| Formula | Space group | Theory | Enthalpy of formation [eV atom⁻¹] |
|---|---|---|---|
| Ce2Rh6P | Fm-3m, No. 225 | DFT-r2SCAN | -0.89 |